Computed values

* orthorhombic CdTiH3F3 in Pmmm, -2.4% uniaxial strain parallel to [010]: revPBE mean density of states in a window of roughly ±0.2 eV centred on E_F 0.107 states/eV per atom, spin polarisation in the vicinity of the Fermi level 68.90 %, maximum spin magnetic moment on a single atom 0.381 μ_B
* TlInP2 in P4/mmm: LDA mean density of states in a window of roughly ±0.2 eV centred on E_F 0.368 states/eV per atom, average electron speed at the Fermi level 8.620 10⁵ m/s
* tetragonal CdSnS2 in P4mm: rev-vdW-DF2 (remark: doubtful) mean density of states in a window of roughly ±0.2 eV centred on E_F 0.131 states/eV per atom
* hexagonal WAsI in P-6m2: rev-vdW-DF2 mean density of states in a window of roughly ±0.2 eV centred on E_F 0.882 states/eV per atom